Computed values

| Compound | Symmetry | Method | Result | expt. |
|---|---|---|---|---|
| L12 FePd3 | Pm-3m | PBEsol | density of states within about 0.4 eV of the Fermi level 1.023 states/eV per atom; spin polarisation near the Fermi level -50.47 %; highest zone-centre vibration of the computed cell 264.8 cm⁻¹; largest spin moment on one atom 3.318 μB | ordered moment 2.7 μB (Cu3Au type, for Fe) |
| BaZnGa2Al | I-4m2 | r2SCAN | volume 22.1 Å³ per atom | - |